Simulation summary

CuTaSi (P6_3/mmc) by SevenNet-0 (machine-learned potential) => c44 73.01 GPa, Poisson's ratio (Hill) 0.379, longitudinal acoustic velocity (polycrystalline average) 5.091 km s⁻¹, polycrystalline shear wave velocity 2.250 km s⁻¹, Debye characteristic temperature from elastic data 313.8 K
CuCoTi4 (P4/mmm) by MACE-MPA-0 (machine-learned potential) => c44 76.58 GPa, Poisson's ratio (Hill) 0.342, longitudinal acoustic velocity (polycrystalline average) 6.269 km s⁻¹, polycrystalline shear wave velocity 3.069 km s⁻¹, Debye characteristic temperature from elastic data 416.4 K
TiSrSb2 (R-3m) by PET-OMAD-S (machine-learned potential) => c44 45.74 GPa, Poisson's ratio (Hill) 0.276, longitudinal acoustic velocity (polycrystalline average) 4.027 km s⁻¹, polycrystalline shear wave velocity 2.241 km s⁻¹, Debye characteristic temperature from elastic data 246.9 K
NbCoSi (P-62m) by SevenNet-0 (machine-learned potential) (remark: doubtful: it relaxed to a cell whose proportions differ from the given one's by over 8%) => c44 52.47 GPa, Poisson's ratio (Hill) 0.418, longitudinal acoustic velocity (polycrystalline average) 5.666 km s⁻¹, polycrystalline shear wave velocity 2.130 km s⁻¹, Debye characteristic temperature from elastic data 301.5 K
Al6Ni2Co3Rh (I4/mmm) by DFT (r2SCAN) (remark: doubtful) => c44 144.3 GPa, Poisson's ratio (Hill) 0.243, longitudinal acoustic velocity (polycrystalline average) 7.072 km s⁻¹, polycrystalline shear wave velocity 4.121 km s⁻¹, Debye characteristic temperature from elastic data 595.7 K
RbMg4Bi3 (P4/mmm) by SevenNet-l3i5 (machine-learned potential) => c44 3.35 GPa, Poisson's ratio (Hill) 0.360, longitudinal acoustic velocity (polycrystalline average) 2.225 km s⁻¹, polycrystalline shear wave velocity 1.040 km s⁻¹, Debye characteristic temperature from elastic data 108.0 K
Pt2CuAl4 (I4/mmm) by EAM (force field) => c44 48.90 GPa, Poisson's ratio (Hill) 0.335, longitudinal acoustic velocity (polycrystalline average) 4.234 km s⁻¹, polycrystalline shear wave velocity 2.111 km s⁻¹, Debye characteristic temperature from elastic data 286.7 K
Mo6W (I4/mmm) by PET-OMat-S (machine-learned potential) => c44 100.3 GPa, Poisson's ratio (Hill) 0.301, longitudinal acoustic velocity (polycrystalline average) 5.995 km s⁻¹, polycrystalline shear wave velocity 3.197 km s⁻¹, Debye characteristic temperature from elastic data 423.3 K
Mn2AlGa (P4/mmm) by HISS (remark: doubtful) => c44 35.16 GPa, Poisson's ratio (Hill) 0.255, longitudinal acoustic velocity (polycrystalline average) 4.946 km s⁻¹, polycrystalline shear wave velocity 2.837 km s⁻¹, Debye characteristic temperature from elastic data 370.8 K
InPt3 (I4/mmm) by PET-OMat-S (machine-learned potential) => c44 64.49 GPa, Poisson's ratio (Hill) 0.388, longitudinal acoustic velocity (polycrystalline average) 3.760 km s⁻¹, polycrystalline shear wave velocity 1.609 km s⁻¹, Debye characteristic temperature from elastic data 211.8 K [lab value: InPt3 (Cu3Au type, Pm-3m): Debye temperature = 272 K (calorimetric, extrapolated to 0 K)]
ScYCTe (P6_3mc), on the lattice of YScCSe by PET-OMAD-S (machine-learned potential) => c44 117.3 GPa, Poisson's ratio (Hill) 0.247, longitudinal acoustic velocity (polycrystalline average) 6.302 km s⁻¹, polycrystalline shear wave velocity 3.653 km s⁻¹, Debye characteristic temperature from elastic data 462.8 K
Ti5Co4W (P4/mmm) by SevenNet-0 (machine-learned potential) => c44 9.06 GPa, Poisson's ratio (Hill) 0.451, longitudinal acoustic velocity (polycrystalline average) 5.042 km s⁻¹, polycrystalline shear wave velocity 1.507 km s⁻¹, Debye characteristic temperature from elastic data 213.2 K
Co4WTa (P-3m1) by DFT (r2SCAN) => c44 97.90 GPa, Poisson's ratio (Hill) 0.305, longitudinal acoustic velocity (polycrystalline average) 5.811 km s⁻¹, polycrystalline shear wave velocity 3.080 km s⁻¹, Debye characteristic temperature from elastic data 447.4 K
Ga5N2PAs2 (R3m) by MACE-MPA-0 (machine-learned potential) => c44 34.77 GPa, Poisson's ratio (Hill) 0.315, Vickers hardness HV from an empirical formula 5.316 GPa, longitudinal acoustic velocity (polycrystalline average) 5.056 km s⁻¹, polycrystalline shear wave velocity 2.627 km s⁻¹, Debye characteristic temperature from elastic data 333.1 K
Au2ScCaGe2 (P-3m1) by MACE-MPA-0 (machine-learned potential) => c44 30.12 GPa, Poisson's ratio (Hill) 0.289, longitudinal acoustic velocity (polycrystalline average) 3.721 km s⁻¹, polycrystalline shear wave velocity 2.026 km s⁻¹, Debye characteristic temperature from elastic data 246.3 K
Pt3Nb (Pm-3m), on the lattice of NbIr3 by PBEsol+D3(BJ) => c44 149.6 GPa, Poisson's ratio (Hill) 0.351, longitudinal acoustic velocity (polycrystalline average) 5.289 km s⁻¹, polycrystalline shear wave velocity 2.537 km s⁻¹, Debye characteristic temperature from elastic data 350.1 K
In7P5As2 (I-4m2) by PET-OMAD-S (machine-learned potential) => c44 39.77 GPa, Poisson's ratio (Hill) 0.294, Vickers hardness HV from an empirical formula 4.478 GPa, longitudinal acoustic velocity (polycrystalline average) 4.499 km s⁻¹, polycrystalline shear wave velocity 2.430 km s⁻¹, Debye characteristic temperature from elastic data 272.0 K
Cu2GdO4 (I4_1/a) by MACE-MPA-0 (machine-learned potential) => c44 53.71 GPa, Poisson's ratio (Hill) 0.343, longitudinal acoustic velocity (polycrystalline average) 5.507 km s⁻¹, polycrystalline shear wave velocity 2.693 km s⁻¹, Debye characteristic temperature from elastic data 399.3 K
AlB4N3P2 (R3m) by PET-MAD-S 1.6 (machine-learned potential) => c44 152.2 GPa, Poisson's ratio (Hill) 0.232, Vickers hardness HV from an empirical formula 21.58 GPa, longitudinal acoustic velocity (polycrystalline average) 11.35 km s⁻¹, polycrystalline shear wave velocity 6.703 km s⁻¹, Debye characteristic temperature from elastic data 1059 K
Ti4ZrN5 (I4/mmm) by SevenNet-0 (machine-learned potential) => c44 85.87 GPa, Poisson's ratio (Hill) 0.302, longitudinal acoustic velocity (polycrystalline average) 9.041 km s⁻¹, polycrystalline shear wave velocity 4.813 km s⁻¹, Debye characteristic temperature from elastic data 737.1 K
Mo2Ta4C3 (P3m1), on the lattice of Ta4Cr2C3 by DFT (r2SCAN) => c44 171.6 GPa, Poisson's ratio (Hill) 0.283, longitudinal acoustic velocity (polycrystalline average) 6.588 km s⁻¹, polycrystalline shear wave velocity 3.622 km s⁻¹, Debye characteristic temperature from elastic data 518.2 K
VB3 (R-3m) by PET-MAD-S 1.6 (machine-learned potential) => c44 160.9 GPa, Poisson's ratio (Hill) 0.185, longitudinal acoustic velocity (polycrystalline average) 10.68 km s⁻¹, polycrystalline shear wave velocity 6.640 km s⁻¹, Debye characteristic temperature from elastic data 1101 K
MgZrS2 (P63/mmc) by MACE-MPA-0+D3(BJ) (machine-learned potential) => c44 67.64 GPa, Poisson's ratio (Hill) 0.271, longitudinal acoustic velocity (polycrystalline average) 6.822 km s⁻¹, polycrystalline shear wave velocity 3.823 km s⁻¹, Debye characteristic temperature from elastic data 492.5 K
Bi2Ti3TaP2 (P3m1) by PET-MAD-S 1.6 (machine-learned potential) => c44 97.63 GPa, Poisson's ratio (Hill) 0.253, longitudinal acoustic velocity (polycrystalline average) 4.818 km s⁻¹, polycrystalline shear wave velocity 2.771 km s⁻¹, Debye characteristic temperature from elastic data 344.8 K